According to GGA-PBE, the (11-20) surface of HgCdSeTe [R3m] (4.6 Å film) has an electron affinity of 3.82 eV.